alpha-quartz SiO$_{2}$ [P3$_{2}$21], Zr replacing Si adjacent to interstitial H, M$_{tot}$ = 1 μ_B at q = 0, M$_{tot}$ = 0 μ_B at q = -1, metastable state at q = -1; DFT (r2SCAN) (remark: one charge is never the lowest (negative U); one vibration describes it poorly; such values missed their lab check); S$_{HR}$ in charge state 0, from the geometry of charge state -1 58; effective phonon energy at charge 0, 0/-1 configuration coordinate 46 meV; S$_{HR}$ in charge state -1, from the geometry of charge state 0 56; effective phonon energy at charge -1, 0/-1 configuration coordinate 41 meV; luminescence band width at 0 K for capture of a hole by the defect with charge -1 0.52 eV